Mg5InSb4 (space group P2/m); r²SCAN; total magnetic moment per atom: 0.00 Bohr magnetons per atom
AsTe3 (space group P321); r2SCAN+rVV10; total magnetic moment per atom: 0.00 Bohr magnetons per atom
MgSi4O9 (space group P-1); HSE; total magnetic moment per atom: 0.00 Bohr magnetons per atom
Cs2AgH2I2F3 (space group C2); r2SCAN+rVV10; total magnetic moment per atom: 0.00 Bohr magnetons per atom
KGd3O2NI3 (space group Fmmm); r2SCAN+rVV10; total magnetic moment per atom: 0.00 Bohr magnetons per atom
La3RhC4 (space group Immm); r2SCAN+rVV10; total magnetic moment per atom: 0.00 Bohr magnetons per atom
Ba3Si4Te (space group Pnma); r²SCAN; total magnetic moment per atom: 0.00 Bohr magnetons per atom
NbFeRuAl (space group F-43m); r²SCAN; total magnetic moment per atom: 0.00 Bohr magnetons per atom